Computed values

At the r2SCAN with independent particles and HSE06's gap, where absorption reaches 1 per μm level, hexagonal Br9K3MgTi (P6_3) (remark: by direct transitions alone, 0.14 eV above the indirect gap) shows a photon energy at which the absorption coefficient reaches 1 μm⁻¹ of 2.94 eV.
According to r2SCAN+U, hexagonal BeO3Ti2 (P-62m) has a shear modulus μ of 106 GPa and a Young's modulus of 264 GPa.
According to HSE06 with spin-orbit coupling, half-Heusler BiLuNi has a HSE06 band gap including spin–orbit coupling of 0.08 eV and an E_inv (HSE06, negative for inverted bands) of 0.67 eV.
According to r2SCAN, monoclinic Al2Ge4Mo3 (C2) has a magnetic moment per atom of 0.00 μB/atom.